Simulation summary

With PBEsol, we obtain for the (110) surface of RhPdZnGa (space group P4mm) (8.6 Å film) a surface energy of 1.46 J/m2.
Calculations on the MgZnIn(11-20) surface (space group P-6m2) (13.9 Å slab) with r2SCAN+SOC yield a surface energy of 0.67 J/m2.
Calculations on the ZrMn2B2(100) surface (space group I4/mmm) (11.8 Å slab) with HISS (remark: doubtful: it includes the strain energy of another functional's geometry) yield a surface energy of 1.75 J/m2.
Calculations on the La2AgIn3(11-20) surface (space group P3m1) (9.8 Å slab) with r2SCAN+SOC (remark: doubtful: it includes the strain energy of another functional's geometry) yield a surface energy of 1.05 J/m2.